Relaxed structures from a DFT study of F on O's site next to P on Si's site in ZrSiO4 (I41/amd)

They can include metastable forms, forms that only their symmetry keeps from distorting, and reference structures, such as a clean host or a free molecule. Many lattices were held, and may come from another functional. Learned potentials proposed many of the starting structures, and made any amorphous part.

A supercell with the defect (1 F, 119 O, 1 P, 29 Si and 30 Zr atoms, charge -1, net moment 1 μB), relaxed in HSE06:
180
Lattice="-9.9342 3.3114 -8.982 3.3114 9.9342 8.982 9.9342 -3.3114 -8.982" pbc="T T T"
O 0.011 0.45 -16.8
Si -0.005 1.661 -15.718
O -1.217 1.649 -14.63
O 1.213 1.663 -14.64
Zr -3.309 1.601 -14.202
O 3.317 -0.442 -13.799
O -0.003 3.744 -13.151
Zr 0.003 1.647 -12.72
O -4.527 1.625 -12.307
O -2.099 1.616 -12.299
O 2.099 1.654 -12.305
O 2.102 4.965 -11.661
Zr 6.622 -1.667 -11.213
Si -3.317 1.644 -11.219
Si 3.32 1.653 -11.231
Zr 0.005 4.955 -11.247
O 0.032 0.443 -10.8
O -6.623 2.874 -10.806
O -0.011 2.86 -10.821
O -3.31 2.885 -10.173
O 3.323 2.87 -10.156
O 3.306 7.063 -10.153
O 3.319 0.438 -10.15
Si 0.003 1.657 -9.724
Si 6.625 1.659 -9.741
Zr -3.309 4.971 -9.739
Zr 3.327 4.968 -9.745
O 1.232 4.892 -9.365
O 5.411 -1.689 -9.287
O 7.838 -1.677 -9.296
O -1.209 4.932 -9.339
O -5.414 4.981 -9.316
O 5.418 4.961 -9.322
O -1.219 1.649 -8.653
O 1.223 1.661 -8.652
O 5.411 1.659 -8.657
O 1.213 8.287 -8.668
Si 0.026 4.91 -8.28
Si 6.629 -1.686 -8.202
Zr -3.318 1.667 -8.228
Zr 3.314 1.661 -8.235
Si -6.629 4.969 -8.236
Zr 3.285 8.284 -8.223
O -3.37 3.749 -7.857
O 3.33 -0.421 -7.804
O 3.329 3.749 -7.822
O -3.276 6.183 -7.791
O 3.319 6.178 -7.832
O -0.003 3.714 -7.183
O 6.628 3.745 -7.157
O -6.632 3.751 -7.158
O 0.109 6.132 -7.248
O -6.64 6.185 -7.16
O 6.63 6.179 -7.156
O 6.625 -0.447 -7.148
Zr 6.622 1.638 -6.743
Zr 0.001 1.663 -6.716
Si -3.335 4.936 -6.745
Si 3.323 4.969 -6.746
Zr -0.039 8.199 -6.702
O -2.202 8.543 -6.406
O 8.711 1.648 -6.321
O -4.532 1.657 -6.311
O -2.102 1.655 -6.311
O 2.103 1.652 -6.32
O 4.534 1.657 -6.316
O -4.576 8.265 -6.309
O 2.124 8.294 -6.34
O 4.543 8.266 -6.3
O -2.154 4.747 -5.665
O -4.56 4.979 -5.675
O 2.121 4.956 -5.661
O 4.541 4.979 -5.667
O 8.717 4.96 -5.644
Zr -0.013 5.026 -5.303
F -1.053 6.849 -5.323
Si -3.331 8.318 -5.259
Si -3.317 1.649 -5.23
Si 3.316 1.656 -5.24
Si 9.929 1.65 -5.247
Zr -6.628 4.969 -5.24
Zr 6.62 4.957 -5.237
Si 3.309 8.284 -5.239
O -0.004 0.437 -4.805
O 6.621 0.404 -4.819
O 0.025 2.87 -4.832
O 6.617 2.85 -4.829
O -6.631 7.059 -4.821
O 6.634 7.055 -4.814
O 0.019 9.297 -4.719
O 3.314 0.439 -4.161
O 3.319 2.871 -4.16
O 9.933 2.866 -4.17
O -3.336 7.085 -4.182
O 3.331 9.502 -4.159
O -3.348 2.846 -4.131
O 3.283 7.08 -4.14
O -3.332 9.504 -4.14
Si 6.619 1.632 -3.75
Zr -3.3 4.956 -3.768
Zr 3.29 4.974 -3.757
Si 0.002 1.672 -3.744
Zr 9.933 4.959 -3.731
Si -6.611 8.278 -3.747
Si 6.632 8.275 -3.74
P 0.149 8.083 -3.647
O 7.831 4.948 -3.32
O -5.401 4.963 -3.329
O -1.233 4.986 -3.324
O 1.214 4.985 -3.343
O 5.396 4.968 -3.331
O 5.402 1.644 -2.671
O -1.217 1.67 -2.661
O 1.216 1.661 -2.659
O 7.839 1.652 -2.678
O -5.397 8.28 -2.664
O 5.415 8.281 -2.663
O 7.843 8.269 -2.653
O -1.128 8.339 -2.635
O 1.236 8.546 -2.539
Si -0.003 5.004 -2.266
Zr -3.28 8.277 -2.266
Zr 3.31 1.663 -2.247
Si 6.609 4.959 -2.247
Zr 3.332 8.295 -2.225
O -3.316 3.744 -1.823
O 9.949 3.733 -1.837
O 3.298 3.758 -1.834
O -3.302 6.187 -1.839
O 3.297 6.197 -1.822
O 9.92 6.167 -1.829
O -3.311 10.374 -1.82
O 6.593 3.738 -1.177
O -0.003 3.778 -1.18
O 0.021 6.215 -1.173
O 6.611 6.182 -1.175
O -0.036 10.411 -1.106
Zr -0.003 1.668 -0.752
Si 3.301 4.973 -0.754
Si 9.924 4.946 -0.746
Zr 0.009 8.317 -0.704
Zr 6.629 8.28 -0.744
Si -3.321 11.591 -0.742
O 2.089 1.661 -0.333
O -2.089 8.277 -0.331
O 2.104 8.277 -0.291
O 4.532 8.297 -0.328
O 8.681 4.906 0.289
O -2.093 4.972 0.321
O 2.086 4.971 0.326
O 4.515 4.967 0.325
O -4.539 11.59 0.333
O -2.106 11.598 0.34
Zr -0.002 4.975 0.736
Zr 6.615 4.988 0.75
Si -3.308 8.274 0.746
Si 3.327 8.282 0.767
O 6.562 7.103 1.129
O -0.011 2.88 1.166
O -0.004 7.06 1.186
O -0.005 9.497 1.196
O 3.328 7.063 1.838
O 3.328 9.497 1.845
O 9.955 7.061 1.894
Zr 3.304 4.965 2.241
Si 6.624 8.285 2.245
Zr -3.318 11.587 2.247
Si 0 8.273 2.265
O 1.211 4.966 2.659
O 1.222 8.272 3.333
O 5.413 8.284 3.332
O 7.843 8.263 3.325
Zr 3.316 8.281 3.752
O 3.314 6.187 4.163
O 0.003 10.359 4.824
Zr 6.621 8.279 5.247
O 2.095 8.281 5.661
O 4.528 8.283 5.664
Si 3.309 8.285 6.742
O 3.309 9.506 7.814
